{"formula": "orthorhombic NbV3O8", "sg": "Immm, orthorhombic", "xc": "r2SCAN+U", "volume [A^3/atom]": 10.4}